DFT results

[HSE06] V8CrIn7O32 (space group C2/m, no. 12): calculated band gap = 4.21 eV
[r2SCAN] Sc3Ge2 (space group P4/mbm, no. 127), P(i) (remark: in a cell of 20 atoms): binding energy of one added P atom = 1.88 eV, volume that one added P atom takes up = 14.4 Å³
[r2SCAN] Fe4HoP2 (space group P42/mnm, no. 136): formation energy = -0.66 eV/atom
[r2SCAN] half-Heusler LiMgBi (space group F-43m), (110) surface: adsorption energy of whole H2 in r2SCAN = -0.09 eV
[HSE06, as a correction to r2SCAN+rVV10] Hg2MgSe3(010) slab (space group Imm2, no. 44): ionisation energy by HSE06 = 6.34 eV, electron affinity by HSE06 at the most stable face = 5.37 eV
[r2SCAN] Ca2Zn16Al (space group R3m): formation energy = -0.21 eV/atom
[r2SCAN] GaBe2Hf2 (space group P4/mbm, no. 127): bulk modulus = 132 GPa
[r2SCAN] Rh2SnBi (space group P-6m2): bulk modulus = 138 GPa
[r2SCAN+rVV10] InAsTe(001) slab (space group Pnma, no. 62): surface energy = 0.18 J/m2
[r2SCAN] magnesium orthotellurate (space group R-3, no. 148): elongation of the equilibrium shape = 1.02, flatness of the equilibrium shape = 1, share of the equilibrium shape on its main form of face = 44 %, mean surface energy of the equilibrium shape = 1.37 J/m², formation energy of a 5 nm particle = -2.216 eV per atom, sphericity of the equilibrium shape = 0.94
[HSE06] RhGdSr3O6 (space group R-3c, no. 167): calculated band gap = 3.90 eV
[r2SCAN+rVV10] In2Ba2Sb3 (space group C2/m, no. 12): density = 5.81 g/cm³, energy above competing phases = 36 meV/atom, cohesive energy = 3.40 eV/atom, states at Fermi level = 0.17 per eV per atom
[r2SCAN] zinc-blende magnesium selenide (space group F-43m, no. 216), temperature: 300, carriers: electrons, doping: 19: longitudinal modulus, as AMSET was given it = 74 GPa
[r2SCAN] ScCa2O3 (space group Immm, no. 71): volume = 12.6 Å³/atom
[r2SCAN+rVV10] Au3InBi2 (space group R-3m): volume = 22.3 Å³/atom
[r2SCAN] Pd4Fe(121) slab (space group I4/m, no. 87): adsorption energy of whole H2O in r2SCAN = -0.57 eV